DFT results

## ordered WTe0.5Se1.5 (No. 187)
HSE06+D3 results
theoretical band gap Eg: 1.5 eV

## MgZr2SnSe6 (No. 146)
r2SCAN+rVV10 results
theoretical band gap Eg: 0.7 eV